Calculated properties

Task: estimate the r2SCAN+U result for NaCaMnO4 (Cmcm).
Answer: V/N 13.6 Å3/atom

Task: estimate the DFT (r2SCAN) result for MnCo2Ge(110) surface (Fm-3m, No. 225).
Answer: E_ads(C) from r2SCAN 1.687 eV, r²SCAN adsorption energy of CH3 0.21 eV and r²SCAN adsorption energy difference ΔE_C − ΔE_CH3 1.48 eV

Task: estimate the r2SCAN+rVV10 result for Al8Ni4Li (I4/mmm, No. 139).
Answer: A({001})/A_total from the Wulff construction 0.1 %

Task: estimate the DFT (r2SCAN) result for BiPt2La2 (P4/mbm, No. 127).
Answer: shear modulus 26 GPa and Young's modulus (Y) 71 GPa

Task: estimate the DFT (r2SCAN) result for FeV2B2 (P4/mbm, No. 127).
Answer: shear modulus 202 GPa and Young's modulus (Y) 482 GPa

Task: estimate the DFT (r2SCAN) result for the (001) surface of Y17Bi6InO36 (P1).
Answer: E_surf 0.93 J/m^2

Q: What does r2SCAN+rVV10 give for Ti3MgSr2O9 (P4/mmm, No. 123)?
A: The electron effective mass for density of states calculations is 1.67 m₀, the density of states effective mass of holes mdh is 5.68 m₀, the closest approach in energy of the next band to the lowest conduction band in the vicinity of the CBM is 0.00 eV, the minimum directional electron effective mass is 0.54 m₀, the electron effective mass in the heaviest direction is 1.36 m₀ and the splitting between the spin-up and spin-down conduction band minima is 0.00 eV.

Task: estimate the DFT (r2SCAN) result for ZrHf36Si17C18 (P-6m2, No. 187).
Answer: shear modulus 108 GPa and Young's modulus (Y) 266 GPa

Q: What does DFT (r2SCAN) give for pyrochlore ruthenate Ru2Eu2O7?
A: The D_calc is 7.53 g/cm^3, the energy relative to competing phases is -43 meV atom⁻¹, the E_coh per atom is 5.51 eV per atom and the electronic density of states at the Fermi level N(EF) is 0.99 per eV per atom.

Q: What does r2SCAN+rVV10 give for GaZnBa (P-6m2, No. 187) (remark: the magnetic order is undecided)?
A: The net spin moment is 0.08 μB per atom.

Task: estimate the r2SCAN+rVV10 result for the (100) surface of Y3GaO (Pnma).
Answer: E_surf 1.26 J/m^2

Q: What does r2SCAN+rVV10 give for RbCdBr3 (Pnma)?
A: The V/N is 30.7 Å3/atom.